Formula  System  Theory  Remark  Isotropic HFCC (17O) of the atom with the largest spin population, charge state +3 [MHz]
Ga vacancy containing 3 extra H near the interface of an amorphous Al2O3 film on amorphous InGaZnO4  at a depth of 2.2 Å in amorphous InGaZnO4 from interface 1  HSE06  one site in one model; this method missed its lab check  -51.7